compound  symmetry  system  functional  remark  calculated E$_{gap}$ [eV]
Mn4Zn3Pd  Im-3m  -  AM05  -  0.0
Pb$_3$S$_2$Se$_3$Sn$_2$  R3m  (001) biaxial strain, ε = +3%  PBE0  doubtful: the step to a band edge, which was taken from another method's bands, may not hold here  0.6